Simulation summary

RPBE//rev-vdW-DF2 predicts that the reaction RuCl* → Ru* + Cl* on Ru/Si-terminated CsCl-type RuSi(110) precovered with 14.4 Si per nm² (0.97 nm² cell) (remark: the surface itself rearranges) has a reverse activation barrier from the separately adsorbed products of 0.41 eV and an energy of the transition state less that on the clean surface, both relative to the gas of -2.39 eV. rev-vdW-DF2 gives Si3H8(a) → SiH3SiH2(a) + SiH3(a) on Si-terminated Mo3Si(110) with 3.0 adsorbed CO per nm² (in-plane cell area 1.35 nm²) (remark: this method missed its lab check on clean surfaces' barriers; an adsorbate has partly split) a reverse activation barrier from the separately adsorbed products of 1.52 eV. optB88-vdW//rev-vdW-DF2 predicts that the surface reaction Si3H8* → SiH3SiH2* + SiH3* on CoSi(100) (Co/Si termination) precovered with 0.6 iPr-dad/nm² (1.56 nm² cell, iPr-dad: 1,4-diisopropyl-1,4-diazabutadiene) (remark: the same calculation in rev-vdW-DF2 missed its lab check on clean surfaces' barriers) has a reverse activation barrier from the separately adsorbed products of 0.86 eV and an energy of the transition state relative to the gas-phase reactant of -2.87 eV. RPBE//rev-vdW-DF2 gives the dissociation of adsorbed H2 into 2 H adatoms on Rh(111) with CHC preadsorbed at 4.0 nm⁻² (in-plane cell area 1.01 nm²) (remark: the surface itself rearranges; the top lies below the separated reactants or products) a reverse activation barrier from the separately adsorbed products of 0.79 eV, an energy of the transition state relative to the gas-phase reactant of -0.03 eV and an energy of the transition state less that on the clean surface, both relative to the gas of 0.16 eV. optB88-vdW//rev-vdW-DF2 gives I loss from SiH2I2* to give SiH2I* and I* on the Si-terminated (10-12) facet of NbSi2 already carrying 16.3 F adatoms per nm² (in-plane cell area 1.53 nm²) (remark: the same calculation in rev-vdW-DF2 missed its lab check on clean surfaces' barriers; the surface itself rearranges; the layer rearranges into a higher form than its reference, and a lower one may exist; an adsorbed state may be short-lived; the layer has a lower arrangement that the search missed; may include a further rebuilding of the surface; only an estimate, as no saddle converged) a reverse activation barrier from the separately adsorbed products of 1.54 eV.